Computed values

Formula, Symmetry, System, Theory, Cell volume per atom [Å^3/atom]
La2 Mg1 Y1, "P4mm, tetragonal", +0.8% biaxial strain in the (001) plane, GGA-PBEsol, 30.8